Simulation summary

crystal; symmetry; case; functional; remark; highest optical phonon frequency at Γ [cm-1]
Zr2InAl; P4/mmm; -1% biaxial strain in the (100) plane; HISS; without LO-TO splitting; 317
In4NPAs2; R3m; +1% uniaxial strain along [1-100]; r2SCAN; without LO-TO splitting; 503